- bare monoclinic-phase ZrO₂ (-111) substrate, F atom (bonded to H, and to Zr of the surface; donating an H bond to O) of intact adsorbed HF, areal coverage of 0.75 per square nanometer: r2SCAN+rVV10 (remark: at best metastable, as a reacted form is lower) F-H bond distance 0.99 Å, d(F–Zr_surf) 2.45 Å, length of the hydrogen bond donated to oxygen, measured between H and the acceptor 1.52 Å, vertical offset Δz from the highest non-H atom of the pre-adsorption surface 1.4 Å